Simulation summary

clean AlAs(110) slab, reaction Sb(CH3)3(g) → Sb(CH3)2* + CH3* (dissociative adsorption; Sb(CH3)2 goes to the As atom and CH3 to the Al atom) at two bonded surface atoms (bare Al and bare As), calculated in a cell of 1.36 square nanometers | RPBE//r²SCAN+rVV10 (remark: r2SCAN+rVV10 missed its lab check on barriers; a higher saddle may lie on the way) | activation barrier (from the adsorbed state): 1.52 eV | transition-state energy (relative to the separated reactants): 1.17 eV | reverse barrier: 1.66 eV